{"formula": "Si", "case": "point defect Nbᵢ, charge 0, spin 1/2, about C3v symmetry, nucleus: Si with 4 Si at 2.35 to 2.48 Å and 1 Nb at 2.74 Å, 2.74 Å from the atom with the most spin, mean of 3 alike", "xc": "r²SCAN on HSE06 geometries", "remark": "sensitive to the k-mesh; the isotropic part lacks core polarization", "Fermi-contact hyperfine coupling a for silicon-29 [MHz]": -13.0, "axial component b of the ²⁹Si hyperfine tensor (A∥ = a + 2b) [MHz]": -9.56}